First-principles data

clausthalite (PbSe), arsenic interstitial defect
functional: DD-RSH-CAM
nearest-neighbor As-Se distance (charge state +3): 2.50 Å
nearest-neighbor As-Se distance (charge state +1): 2.54 Å
nearest-neighbor As-Se distance (charge state -1): 2.32 Å